Compound & Symmetry & Functional & Result \\
\hline
K$_5$RbBr$_6$ & Cm & HSE06 & mean separation ⟨d⟩ between rubidium and its 6 closest neighbors 3.444 Å; mean separation ⟨d⟩ between potassium and its 6 closest neighbors 3.352 Å \\
CsRb$_2$Cr$_3$Se$_6$ & Cm & HSE06 & mean separation ⟨d⟩ between rubidium and its 6 closest neighbors 3.427 Å; mean separation ⟨d⟩ between cesium and its 6 closest neighbors 3.448 Å \\
KRb2Tl3I6 & C2/m & r2SCAN & mean separation ⟨d⟩ between rubidium and its 6 closest neighbors 3.658 Å; mean separation ⟨d⟩ between potassium and its 6 closest neighbors 3.572 Å \\